| compound | symmetry | system | theory | remark | isotropic ⁵⁵Mn hyperfine coupling a [MHz] | axial ⁵⁵Mn hyperfine coupling b (A∥ = a + 2b) [MHz] |
|---|---|---|---|---|---|---|
| wurtzite GaN | P63mc | Mn on Ga's site next to a vacancy of N, charge +1, spin 2, about Cs symmetry, nucleus: Mn with 3 N at 1.92 to 1.93 Å, part of the defect and with the most spin | r2SCAN on HSE06 geometries | transition-metal guests' couplings missed their lab check; the orbital term is left out, and may be large | 2.45 | 16.8 |
| HfSiO4 | I41/amd | Mn on Hf's site, charge -2, spin 5/2, about D2d symmetry, nucleus: Mn with 8 O at 2.17 to 2.42 Å, part of the defect and with the most spin | PBEsol on HSE06 geometries | transition-metal guests' couplings missed their lab check; the orbital term is left out, and may be large | -148 | -1.14 |